Calculated properties

Within r2SCANh, CaTm<sub>2</sub>Te<sub>4</sub> in P2/m (remark: 4f moments left out) is found to have a magnetization M of 0.0 μB per atom.
CuInSiTe<sub>4</sub> in I-4 was studied in HSE06+D3, where its calculated direct gap E<sub>g</sub>^dir equals 1.75 eV, its calculated energy gap including spin-orbit interaction equals 1.22 eV, its crystal density equals 5.96 g/cm^3 and its energy relative to competing phases equals 6 meV per atom.